Calculated properties

r2SCAN+D3(BJ) gives Ti$_{2}$Ca$_{2}$SO$_{5}$ [Fmm2] (remark: doubtful: it includes the strain energy of another functional's geometry) an energy of mixing ΔE$_{mix}$ (reference states: CaTiO$_{3}$ and CaTiS$_{3}$, both in space group I4/mcm) of 23.08 meV atom⁻¹.